First-principles data

We ran r2SCAN+rVV10 on AgMg(110) on TiSi2(001) (C54 structure) and found that its interfacial cleavage energy is 1.95 J/m^2, its adhesion work (no more than twice the surface energy of the metal) is 1.95 J/m^2, its wetting angle θ is 38 deg and its interlayer distance at the interface is 2.33 angstrom.